{"compound": "monoclinic MnSc2TiO6", "space_group": "P2_1/c", "method": "r2SCAN+U", "CBM effective mass [m₀]": 4.00}